WMoAl10 in P312, Si substituting for Al (site 5 of 5), 1 in 30 by PBE -> density of electronic states g(E) within roughly 0.4 eV on either side of the Fermi level 0.208 states/eV per atom
cubic ReO3, tantalum-on-rhenium substitution (Ta(Re)), substitution level 1/8 by RPBE (remark: doubtful: the k-mesh, or the interpolation on it, may be too coarse) -> density of electronic states g(E) within roughly 0.4 eV on either side of the Fermi level 0.237 states/eV per atom